First-principles data

## In3SeF7, neutral F vacancy (site 1 of 3) in a sheet, 33-atom cell
HSE results
remark: doubtful
electron affinity χ: 4.12 eV

## La₂Mn₂CGe₂ (No. 12), neutral Ge vacancy (V_{Ge}), periodic cell with 28 atoms
r2SCAN-L results
electronic density of states near the Fermi level (within about 0.4 eV): 0.811 states/eV per atom
electron spin polarization in an energy window around E_F: -21.43 %
net spin magnetization integrated over the cell: 19.12 Bohr magnetons
largest local spin magnetic moment μ_spin: 3.024 Bohr magnetons

## ZrTeS4 (Pmn21), As substituting for S (site 1 of 4), 1 in 16
rev-vdW-DF2 results
lattice constant a: 3.728 Å
b lattice parameter: 6.600 Å
lattice constant c: 11.64 Å
mean dopant–neighbour distance over the 3 closest atoms: 2.781 Å
volumetric strain based on volume per atom: 0.277 %

## Sr₂CdO₃ (No. 164), (101̄0) surface, 9.2-Å-thick slab
r2SCAN+rVV10 results
calculated electronic band gap: 1.78 eV

## Rb₂SrZn₂S₄ (No. 12)
GGA-PBEsol results
V/N: 25.7 Å3/atom

## Sc₅SeS₅ (No. 2)
HSE results
electronic density of states near the Fermi level (within about 0.4 eV): 0.290 states/eV per atom

## CrAg₃S₄ (No. 121), neutral S vacancy (V_{S}), periodic cell with 32 atoms
PBEsol+DMFT results
largest lasting magnetic moment of any d shell in the paramagnetic regime: 1.509 Bohr magnetons
maximum instantaneous local moment of a d shell: 2.404 Bohr magnetons

## ordered In₀.₇₅Ga₀.₂₅P (No. 115), neutral In vacancy (V_{In}) (site 1 of 2), vs. pure elements, 32 atoms/cell
r²SCAN results
E_form: 4.73 eV